DFT results

WCr₇ in R3̄m, #166, neutral H interstitial (Hᵢ), supercell size: 32 atoms, chemical potential limit: Cr-rich; r²SCAN+rVV10 (remark: doubtful: it includes the strain energy of another functional's geometry); ΔEf -4.01 eV
Ta₃NbC₂N₂ in P3m1, #156, neutral N vacancy (VN) (next to 4 Ta), 32-atom supercell, elemental reference states; r2SCAN meta-GGA; ΔEf 2.19 eV
NbCr2Se6 in C2/m, neutral Se vacancy (next to 3 Cr), 27-atom cell, from the pure elements; PET-OMat-S (machine-learned potential) (remark: doubtful: it includes the strain energy of another functional's geometry); ΔEf 1.29 eV
Pt2NiCuAl2 in R3m, neutral H interstitial, 24-atom cell, from the pure elements; PET-OMat-S (machine-learned potential); ΔEf 0.11 eV
SrAg₉Zn₃ in P1̄, #2, neutral native Sr interstitial (Srᵢ), 26-atom supercell, elemental reference states; MACE-MPA-0 (machine-learned potential) (remark: doubtful: the cell, or its vacuum, may be too small for this result); ΔEf 1.26 eV
Nb3V2N5 in P-6m2, neutral N vacancy (next to 3 Nb and 3 V), 40-atom cell, from the pure elements; HSE06 hybrid DFT (remark: doubtful: it includes the strain energy of another functional's geometry); ΔEf 4.31 eV
Ga₃AlP₃Sb in R3m, #160, neutral Sb vacancy (VSb), 32-atom supercell, elemental reference states; DFT-LDA (remark: doubtful: it includes the strain energy of another functional's geometry); ΔEf 2.24 eV
Ba2Pd6SiP in R-3m, neutral C interstitial, 30-atom cell, from the pure elements; r2SCAN meta-GGA; ΔEf 2.05 eV
Au3Cu13 in Amm2, neutral B interstitial, 32-atom cell, Au-rich; PBEsol+D3(BJ) (remark: doubtful: it includes the strain energy of another functional's geometry); ΔEf 1.20 eV
MnCoPd₆ in P4/mmm, #123, neutral Pd vacancy (VPd) (next to 4 Co and 8 Pd), 32-atom supercell, elemental reference states; DFT (PBEsol); ΔEf 1.55 eV
AuAgCu₂ in Pmmm, #47, neutral Ag-on-Cu antisite (AgCu), 32-atom supercell, elemental reference states; DFT-LDA (remark: doubtful: it includes the strain energy of another functional's geometry); ΔEf -0.19 eV
SnGe₇Se₇Te in Pm, #6, neutral Ge vacancy (VGe) (site 3 of 7), 32-atom supercell, elemental reference states; OFR2 (remark: doubtful: it includes the strain energy of another functional's geometry); ΔEf 1.26 eV